Computed values

| compound | case | method | remark | oxygen-17 quadrupolar coupling C_Q [MHz] |
|---|---|---|---|---|
| underdense amorphous InGaZnO4 of density 4.75 g/cm³ | O atom (bonded to 1 Ga and 2 Zn; 3.91 Å from the defect) at an O vacancy (charge +2; the missing O was bonded to 2 In and 1 Zn; nearest metals Zn at 2.4 Å, Zn at 2.8 Å, In at 2.9 Å, Ga at 3.9 Å and Zn at 4.0 Å) | LAK on r2SCAN geometries | such values missed their lab check; a learned potential made the glass; includes a lasting rearrangement of the glass | 3.92 |